At the DFT-HSE06 level, Hg2Sb4O5Br4 in C2 shows a theoretical least direct gap of 3.15 eV.